First-principles data

Calculations on YNi2B2C (yttrium nickel borocarbide) in I4/mmm, No. 139 with DFT (PBEsol) yield a resistivity times mean free path, ρλ (along c) of 12.22 10⁻¹⁶ Ω m².

With r2SCAN meta-GGA, we obtain for AlB2-type titanium diboride (-4.5% biaxial strain in the (0001) plane) a resistivity times mean free path, ρλ (along c) of 21.94 10⁻¹⁶ Ω m², an energy relative to the unstrained cell of 82.94 meV/atom and a mean in-plane stress, positive in tension of -37.55 GPa.